First-principles data

r²SCAN+rVV10//rev-vdW-DF2 run on dissociation of adsorbed SiClF2 into adsorbed SiClF and F on Mo/Si-terminated tetragonal MoSi2(110) (remark: not checked against measurements) finished: ΔE_r (each adsorbed species calculated separately) = 0.62 eV